Calculated properties

KCsLiVTe₄ (space group I4̄, tetragonal) | r²SCANh | mean atomic volume 39.3 Å3/atom
LaInOSe₂ (space group Aem2, orthorhombic) | PBEsol | calculated smallest direct gap 0.856 eV
Mg₃Sr₃As₄P₂ (space group P6̄2m, hexagonal) | LDA (remark: doubtful: the cells may differ in a second way, such as a distortion that only some of them made, so their differences needn't come from the stated change) | density of states within about 0.4 eV of the Fermi energy 0.256 states/eV per atom
Sc₃ZnAl₂ (space group P4/mmm, tetragonal) | r2SCAN | mean atomic volume 19.0 Å3/atom
Ta₃Mo₄ (space group R3̄m, rhombohedral) | PET-OMAD-S (machine-learned potential) | second-order elastic constant C44 100.5 GPa | Voigt-Reuss-Hill Poisson ratio ν_VRH 0.339 | polycrystalline P-wave velocity 4.979 km s⁻¹ | transverse sound velocity vt of the polycrystalline aggregate 2.455 km s⁻¹ | Debye temperature ΘD from the average sound velocity 324.3 K
Na₂ThAs₂ (space group P3̄m1, trigonal) | r2SCAN | enthalpy of formation -1.06 eV/atom
ScGa4AlN6 (space group P3m1) | r²SCAN+rVV10+SOC | electron effective mass 0.22 m_0
CdHgZn₂Se₄ (space group R3m, rhombohedral) | PBEsol | polycrystalline shear modulus in the Voigt-Reuss-Hill approximation 19.44 GPa | Young's modulus E in the Hill approximation 52.31 GPa | second-order elastic constant C11 84.39 GPa | second-order elastic constant C12 41.29 GPa | second-order elastic constant C13 39.33 GPa | second-order elastic constant C33 101.2 GPa
CsTe (space group Pbam, orthorhombic) | HSE06 | calculated energy gap 1.81 eV
Ti₃As₄ (space group Pnma, orthorhombic) | PET-OMat-S (machine-learned potential) | softest optical mode frequency at q = 0 (negative if unstable) 36.54 cm⁻¹
HgSnS₂ (space group P4/mmm, tetragonal) | rVV10 | K0 60 GPa
Rb2SbF5 (space group Cmcm) | r2SCAN | static relative permittivity 6.9